| compound | symmetry | theory | result |
|---|---|---|---|
| GaO₆PdTe | C2/c | r2SCAN meta-GGA | volume 11.0 Å^3/atom |
| CsAg2ReBr8 | P-1 | r2SCAN+rVV10 | density of states at the Fermi level with spin-orbit coupling 0.38 per eV per atom |
| K4PaPu3Te8 | R-3m | r2SCAN+rVV10 | g(EF) 0.71 per eV per atom |
| Au₃Y₇ | P6₃mc | r2SCAN meta-GGA | nearest-neighbour bond length d(Y–Au) 2.92 Å |
| Al₂PtSiSr | I4mm | r2SCAN meta-GGA | elastic tensor component C11 150 GPa; elastic tensor component C12 51.8 GPa; elastic tensor component C13 70.1 GPa; elastic tensor component C33 157 GPa; elastic tensor component C44 58.2 GPa; elastic tensor component C66 59.9 GPa |
| Cl₆CsNaSb | P312 | HSE06 hybrid DFT | largest sphere-integrated Sb moment magnitude 0.19 μB; largest sphere-integrated Cl moment magnitude 0.10 μB |
| NaAlB14 | Imma | r2SCAN meta-GGA | modulus of the aluminum nuclear quadrupole coupling e²Qq/h 17.5 MHz; maximum aluminum nuclear quadrupole resonance (NQR) frequency 4.69 MHz |
| EuGe₃Ir | I4mm | r2SCAN meta-GGA | formation energy -0.64 eV/atom |